- grain boundary diffusion of Ru along the Σ5 (310)[001] symmetric tilt grain boundary in fcc Ir: r2SCAN (remark: this method missed its lab check; not relaxed in its magnetic state) segregation energy from its most stable site in bulk Ir (negative if bound) -0.07 eV